Calculations on TaLuC2 (R-3m, No. 166) with r2SCAN+SOC yield an enthalpy of formation of -0.8 eV per atom.
With PET-OMAD-S (machine-learned potential), we obtain for Al3P2As (C2/m, No. 12) an enthalpy of formation of -0.2 eV per atom.
With r²SCAN, we obtain for ScPtPd2 (P4/mmm) an enthalpy of formation of -1.0 eV per atom.
With LDA, we obtain for RuTaGe (P-6m2, No. 187) an enthalpy of formation of -0.4 eV per atom.